DFT (PBEsol) predicts that B1 Br1 Cd2 Cl1 O3 Tl1 (R3) has a shear modulus (Hill average) of 8.08 GPa, a Young's modulus (Hill average) of 21.99 GPa, an elastic constant C11 of 60.80 GPa, an elastic constant C12 of 27.72 GPa and an elastic constant C13 of 18.44 GPa.